First-principles data

formula, symmetry, theory, average volume per atom [Å3/atom]
Ru4ZnAl2Sn, P4/mmm, r2SCAN+rVV10, 14.0
Sm2GeSb, Cmcm, DFT (r2SCAN), 28.0